Computed values

formula  space group  case  functional  result
CaPdGa  Pnma  -  DFT-r2SCAN  bulk elastic modulus 72 GPa
B11 TiCu  -  -  Meep, on r²SCAN  248 nm extinction ratio as a wire-grid polarizer 29.6 dB; transmission of the wire grid at 248 nm 47 %
(105) La$_3$BiO$_2$ surface  I4/mmm  -  DFT-r2SCAN  work function φ 2.68 eV
MgCd2ZnSe4  I-4  temperature: 300  Boltzmann equation in the hybrid HSE06  HSE06-BTE ⟨κ$_l$⟩ at 300 K 6.07 W/(m K); lowest directional lattice thermal conductivity at 300 K from the Boltzmann transport equation with HSE06 5.67 W/(m K); κ$_{ph}$ anisotropy ratio (max/min, 300 K, HSE06-BTE) 1.11; phonon ⟨Γ/ω⟩ at 300 K (HSE06, BTE) 1.20 %; off-diagonal share of the lattice thermal conductivity at 300 K in an HSE06 BTE calculation 1.00 %
Zr3PtC  Cmcm  (001) surface  DFT-r2SCAN  specific surface energy 2.11 J/m^2
(100) RhPdSn surface  Pnma  -  DFT-r2SCAN  specific surface energy 1.29 J/m^2
SrCaMgP$_2$  Cmc2$_1$  start: r²SCAN  G₀W₀@r²SCAN  minimum direct gap from r²SCAN-based G₀W₀ 2.50 eV; offset of the smallest direct gap above the band gap in G0W0 starting from r2SCAN 0.27 eV
(101) Sr$_3$AgZn surface  P2$_1$/m  -  DFT-r2SCAN  work function φ 2.45 eV
(104) Ba$_6$PtCu surface  Amm2  -  DFT-r2SCAN  specific surface energy 0.30 J/m^2
Ho$_2$Ni$_5$B$_4$  C2/m  -  DFT-r2SCAN  E$_{form}$ -0.55 eV/atom
Hf$_2$ZrZnN  Cmcm  -  the bands' velocities (r²SCAN, with PBEsol's spin-orbit correction)  plasma frequency (r2SCAN, with any SOC correction) 3.72 eV
WNi$_9$Ga$_2$  P4/mmm  -  the bands' velocities (r²SCAN, with PBEsol's spin-orbit correction)  plasma frequency (r2SCAN, with any SOC correction) 2.20 eV